Simulation summary

Within r2SCAN+rVV10 with HSE06 band edges, P63mc MgTe(11-20) on Pnma Sr2Ge(001) is found to have a barrier height for holes going from MgTe to Sr2Ge of -2.66 eV and a barrier height for electrons going from Sr2Ge to MgTe of -0.329 eV.